We ran DFT (PBE) on F-site S in GaF3 [R-3c, No. 167] (doped with 16.7% sulfur) and found that its calculated widest gap near the Fermi level is 0.942 eV and its calculated gap between filled and empty levels is 0.821 eV. In experiments on undoped GaF3 (R-3c), the band gap is 9.8 eV.